First-principles data

* Ga3Pt2Y (P6/mmm, hexagonal): r2SCAN ρ × λ (worst axis) 14.3 ×10⁻¹⁶ Ω m²
* Y2Pd4GaAl3 (P-4m2): r2SCAN ρ × λ (worst axis) 20.6 ×10⁻¹⁶ Ω m²